## spinel CdIn2O4, cobalt at the indium position, dopant: Co, 12.5%
hybrid DFT (HSE06) results
lattice constant a: 9.081 Å
mean distance from the doped site to its 6 nearest neighbours: 1.967 Å
change in volume per atom: -3.515 %

## Fe5Al [#12], manganese at the iron position (next to 8 Fe), substitution level 1/20
DFT (r2SCAN) results
lattice constant a: 4.001 Å
lattice constant b: 11.95 Å
lattice constant c: 3.037 Å
mean distance from the doped site to its 8 nearest neighbours: 2.540 Å
change in volume per atom: 0.733 %